Calculated properties

Crystal; System; Method; Remark; ΔE_ads of the pre-reaction complex (negative when bound) [eV]; ΔE_rxn (separated reactants → separated products) [eV]; ΔE (separated reactants → adsorbed products, before desorption) [eV]; E_des of the gas-phase product [eV]
α-cristobalite SiO2(101) with 4.9 single silanols per nm²; "reaction O-SiI3* + NH3 → O-SiI2(NH2)* + HI (co-reactant's ligand exchange; following O-H* + SiI4 → O-SiI3* + HI; the grafted Si is bonded to one O of the surface), 1.63 nm² cell"; HSE06-D3(BJ)//r²SCAN+rVV10 with a ωB97M-V cluster correction; not checked against measurements; -0.69; -0.05; -0.47; 0.42